First-principles data

## Ta2BP (P63/mmc), (11-20) surface, 6.6 Å film
r2SCAN+SOC results
remark: doubtful: it includes the strain energy of another functional's geometry
surface energy: 3.21 J m-2

## Sc3Co2Si4 (C2/m), (010) surface, 7.8 Å film
DFT-r2SCAN results
surface energy: 2.00 J m-2

## MgHfBi (P4/nmm), (100) surface, 8.7 Å film
r2SCAN+SOC results
surface energy: 1.08 J m-2

## BaCuSe2 (P4/nmm), (100) surface, 9.1 Å film
r2SCAN+SOC results
surface energy: 0.55 J m-2

## Al6Rh5Ru(001) slab (No. 71), 6.3 Å film
DFT-r2SCAN results
surface energy: 2.24 J m-2

## Ir4NiRu4(001) slab (No. 139), 7.5 Å film
MACE-MPA-0 (machine-learned potential) results
surface energy: 2.75 J m-2

## Al5CuNi2Ti2(100) slab (No. 127), 8.7 Å film
DFT-PBEsol results
surface energy: 2.10 J m-2

## Pb3SSn2Te4(11-20) slab (No. 160), 4.4 Å film
PET-OMat-S (machine-learned potential) results
surface energy: 0.14 J m-2

## CdCN2 (I-42d), (110) surface, 13.8 Å film
DFT (LDA) results
remark: doubtful: it includes the strain energy of another functional's geometry
surface energy: 0.33 J m-2

## Co3W(100) slab (No. 139), 3.6 Å film
MACE-MPA-0 (machine-learned potential) results
surface energy: 2.71 J m-2

## B19 IrW(110) slab, 8.2 Å film
DFT-HSE06 results
remark: doubtful: it includes the strain energy of another functional's geometry
surface energy: 3.66 J m-2

## Mo9W2(100) slab (No. 12), 9.6 Å film
SOGGA results
remark: doubtful: it includes the strain energy of another functional's geometry
surface energy: 3.62 J m-2

## FePd2Au (P4/mmm), (110) surface, 5.9 Å film
rMS-RPBEl results
remark: doubtful: it includes the strain energy of another functional's geometry
surface energy: 1.51 J m-2

## Cu2NiSn4(001) slab (No. 12), 15.4 Å film
BEEF-vdW results
remark: doubtful: it includes the strain energy of another functional's geometry
surface energy: 0.61 J m-2

## BaGdO2(11-20) slab (No. 166), 3.5 Å film
DFT-HSE06 results
remark: doubtful: it includes the strain energy of another functional's geometry
surface energy: 0.48 J m-2

## MgHg3ZnTe5 (R3m), (11-20) surface, 6.8 Å film
DFT-r2SCAN results
surface energy: 0.23 J m-2

## InLiSe2(10-10) slab (No. 166), 7.9 Å film
DFT-PBEsol results
surface energy: 0.79 J m-2

## KScSe2 (P-3m1), (10-10) surface, 13.6 Å film
DFT (LDA) results
remark: doubtful: it includes the strain energy of another functional's geometry
surface energy: 0.54 J m-2

## Nb2FePd (P4/mmm), (110) surface, 4.0 Å film
HISS results
remark: doubtful: it includes the strain energy of another functional's geometry
surface energy: 2.38 J m-2

## BRh6Zn5(010) slab (No. 71), 8.9 Å film
PET-OMat-S (machine-learned potential) results
surface energy: 1.55 J m-2

## Ag3Pd5(110) slab (No. 69), 4.5 Å film
DFT-PBEsol results
surface energy: 1.41 J m-2

## YCu2Ga2 (P4/nmm), (100) surface, 8.1 Å film
mBEEF results
remark: doubtful: it includes the strain energy of another functional's geometry
surface energy: 1.37 J m-2

## Ca4Se5Y(100) slab (No. 87), 9.2 Å film
DFT-PBEsol results
surface energy: 0.73 J m-2

## B19 PdTi(100) slab (No. 51), 11.3 Å film
DFT-HSE06 results
remark: doubtful: it includes the strain energy of another functional's geometry
surface energy: 1.86 J m-2